First-principles data

Calculations on polar o-HfO<sub>2</sub> with 12.5% of the cations replaced by Al and 3.12% of the O sites left vacant as compensation (zero stress, single Hf<sub>28</sub>Al<sub>4</sub>O<sub>62</sub> SQS, single domain, axis 1 ∥ long axis, axis 3 ∥ P (fluorite reference)) with GGA-PBEsol (remark: not checked against measurements; a more distorted form of the stress-free polar phase is lower; uncertain, as one strain is very soft) yield a piezoelectric constant d33 of -5.5 pm/V, a piezoelectric constant d31 of -8.0 pm/V, a piezoelectric constant d32 of -1.2 pm/V, a piezoelectric constant d15 of -5.4 pm/V and a piezoelectric constant d24 of 5.3 pm/V.

With r²SCAN, we obtain for a substitutional manganese impurity (Mn<sub>Cu</sub>) in fcc copper a local moment on the solute of 3.9 μB and a change in the total moment from the defect of 4.3 μB.

With LDA, we obtain for monoclinic P21/c HfO<sub>2</sub> with uncompensated V_O on 3.12% of the O sites (epitaxially matched to polar-phase (111) at -2% in-plane biaxial strain, oriented to minimize its own energy, Hf<sub>32</sub>O<sub>62</sub> cell) (remark: not checked against measurements; the monoclinic phase is strongly distorted) a shortest edge of the pseudocubic cell of 4.977 Å, a middle edge of the pseudocubic cell of 5.095 Å and a longest edge of the pseudocubic cell of 5.268 Å.

Calculations on interstitial H in amorphous In-Ga-Zn oxide (In:Ga:Zn = 2:1:2) (mean over sites, Fermi level at the conduction band minimum, against ½H2) with HISS (remark: a learned potential made the glass; not checked against measurements; some of its traps are shallow in r2SCAN, and may ionise in a larger cell) yield a formation energy (charge -1) of 0.38 eV.

Calculations on the band of the symmetric C-H stretch of CH3 bonded to C (one mode per cell) at the reacting site after the step EtSH → SEt* + H* (EtSH dissociates at a bond to H) on adsorbate-free Ru(0001) (cell area 1.0 nm²) with rev-vdW-DF2 (remark: not checked against measurements; the product may have lower forms) yield an infrared intensity (per cell, field normal to the surface) of 3.5 km/mol.

With r²SCAN+rVV10, we obtain for a surface Ti atom (bonded to 5 N, and to F of the adsorbate; 0.1 Å above the adsorbate-free surface's top heavy atom; one of 3 alike) beside reacted NF3 (split into N (on N and Ti) and 3 × F (on Ti)) on bare TiN(100) (coverage 0.86 per nm²) (remark: other products may be lower) a shortest bond length Ti-N of 2.06 Å, a longest bond length Ti-N of 2.29 Å and a bond length Ti-F (to the adsorbate) of 1.80 Å.

Calculations on a free-standing (-111) film of 5 cation layers cut from monoclinic (P21/c) HfO2 (bare) with r²SCAN+rVV10 (remark: not checked against measurements; the k-mesh can miss a band edge) yield an ionisation energy (mean of both faces) of 6.84 eV, an electron affinity (mean of both faces) of 2.62 eV and a calculated band gap (counting any surface states) of 4.22 eV.

With rev-vdW-DF2//r²SCAN+rVV10, we obtain for the etch step (*O)SiF3 + H(g) → *O• + SiHF3(g) (H• breaking the last Si-O back bond, from the Si side; once the site has reacted with 2 HF) on F-covered α-cristobalite SiO<sub>2</sub>(101), 4.9 F per nm² (1.63 nm² surface cell) (remark: not checked against measurements) an adsorption energy before reaction (negative if bound) of -0.03 eV, a reaction energy (from the separated reactants to the separated products) of 1.66 eV, a reaction energy (from the separated reactants to the adsorbed products, before desorption) of 1.32 eV and a desorption energy of the gaseous product of 0.34 eV.

Calculations on one He atom in phosphosilicate glass with one P to eight Si (modelled as Si32P4O74) (at one cell's bottleneck, in a ring of 9 Si, 1 P and 10 O atoms, centred 2.14 Å from the nearest atom of the undisturbed glass, closest contact He to O 2.33 Å) with transition-state theory on r²SCAN+rVV10 (remark: not checked against measurements; the glass is a bond-switching model; uncertain by an order of magnitude or more; a real film may be far more permeable) yield a log10 of the permeability in mol/(m s Pa) (that cell's, dilute gas, 25 °C) of -16.7, a log10 of the permeability in mol/(m s Pa) (that cell's, dilute gas, 200 °C) of -15.3, a log10 of the permeability in mol/(m s Pa) (that cell's, dilute gas, 400 °C) of -14.6 and a log10 of the permeability in mol/(m s Pa) (that cell's, dilute gas, 900 °C) of -13.8.

Calculations on a Ga atom (bonded to 5 O; 3.82 Å from the defect) at an O vacancy holding two H (charge 0; as two H on metals; the missing O was bonded to 3 In; nearest metals In at 2.0 Å, In at 2.2 Å, In at 2.5 Å, Zn at 2.6 Å and In at 3.6 Å) in amorphous mixed oxide of indium, gallium and zinc in the atomic proportions 3:1:1 with r²SCAN (remark: not checked against measurements; a learned potential made the glass; with the core hole its sign may differ) yield an initial-state Ga 1s binding-energy shift (relative to its element's mean in the defect-free film) of -0.23 eV and an initial-state Ga 1s binding-energy shift (relative to the same atom without the defect) of 0.01 eV.

With CCSD(T)//ωB97X-D3(BJ), we obtain for gaseous RuI2(CO) (name: carbonyldiiodoruthenium) (remark: not checked against measurements; a ground state's spin is unsure) an adiabatic ionization energy of 8.47 eV.

With rev-vdW-DF2, we obtain for (CH<sub>3</sub>)<sub>3</sub>CN adsorbed on the Si-terminated (10-11) surface of hexagonal MoSi<sub>2</sub> a net Bader charge on the adsorbate of -1.38 e, a work function change on adsorption (one adsorbate per 1.07 nm²) of -0.62 eV and a highest harmonic wavenumber of the adsorbate of 3016 cm-1.